Computed values

PET-MAD-S 1.6+D3(BJ) (machine-learned potential) run on Cd2MgCaSe4 (P2/m) finished: bulk modulus B = 65 GPa